Simulation summary

When a 5-layer stack of WS2 in AbA BcB CaC AcA BaB stacking (anion positions in capital letters, lowest atomic plane first) is calculated with r²SCAN+rVV10 (remark: not checked against measurements), the ⟨φ⟩_5 − ⟨φ⟩_4 (layer averages of the electrostatic potential at the atoms, numbered from the lowest layer) is 46.9 mV and the sheet density of electrons donated by layer 4 to layer 5 above is -1.65 ×10¹² cm⁻².
When a 6-layer stack of InSe in AbbA BccB AbbA BccB AbbA BccB stacking (anion positions in capital letters, lowest atomic plane first) is calculated with r²SCAN+rVV10 (remark: not checked against measurements), the ⟨φ⟩_5 − ⟨φ⟩_4 (layer averages of the electrostatic potential at the atoms, numbered from the lowest layer) is 1.7 mV, the sheet density of electrons donated by layer 4 to layer 5 above is -0.34 ×10¹² cm⁻², the ⟨φ⟩_6 − ⟨φ⟩_5 (layer averages of the electrostatic potential at the atoms, numbered from the lowest layer) is -16.2 mV and the sheet density of electrons donated by layer 5 to layer 6 above is 0.46 ×10¹² cm⁻².
When a 5-layer stack of MoS2 in AbA BcB AbA BaB AcA stacking (sites lettered from the bottom, anions in capitals) is calculated with r²SCAN+rVV10 (remark: not checked against measurements), the ⟨φ⟩_5 − ⟨φ⟩_4 (layer averages of the electrostatic potential at the atoms, numbered from the lowest layer) is -61.6 mV and the sheet density of electrons donated by layer 4 to layer 5 above is 1.78 ×10¹² cm⁻².
When a 5-layer stack of GaSe in AbbA CaaC AbbA CaaC AbbA stacking (anion positions in capital letters, lowest atomic plane first) is calculated with r²SCAN+rVV10 (remark: not checked against measurements), the ⟨φ⟩_5 − ⟨φ⟩_4 (layer averages of the electrostatic potential at the atoms, numbered from the lowest layer) is -26.5 mV and the sheet density of electrons donated by layer 4 to layer 5 above is 0.76 ×10¹² cm⁻².
We ran r²SCAN+rVV10 on a 5-layer stack of BN in Ab Ca Ac Ca Ab stacking (sites lettered from the bottom, anions in capitals) (remark: not checked against measurements) and found that its ⟨φ⟩_5 − ⟨φ⟩_4 (layer averages of the electrostatic potential at the atoms, numbered from the lowest layer) is 90.9 mV and its sheet density of electrons donated by layer 4 to layer 5 above is -2.96 ×10¹² cm⁻².
When multilayer WSe2 (layers: 7, stacking: AbA BcB CaC AbA BcB CaC AbA) (anion positions in capital letters, lowest atomic plane first) is calculated with r²SCAN+rVV10 (remark: not checked against measurements), the ⟨φ⟩_5 − ⟨φ⟩_4 (layer averages of the electrostatic potential at the atoms, numbered from the lowest layer) is -49.7 mV, the sheet density of electrons donated by layer 4 to layer 5 above is 1.47 ×10¹² cm⁻², the ⟨φ⟩_6 − ⟨φ⟩_5 (layer averages of the electrostatic potential at the atoms, numbered from the lowest layer) is -49.6 mV, the sheet density of electrons donated by layer 5 to layer 6 above is 1.46 ×10¹² cm⁻², the ⟨φ⟩_7 − ⟨φ⟩_6 (layer averages of the electrostatic potential at the atoms, numbered from the lowest layer) is -55.1 mV and the sheet density of electrons donated by layer 6 to layer 7 above is 1.50 ×10¹² cm⁻².